First-principles data

Within DFT (PBE), monoclinic hafnium oxide is found to have an energy per atom referenced to the Pca21 structure of -26.57 meV/atom.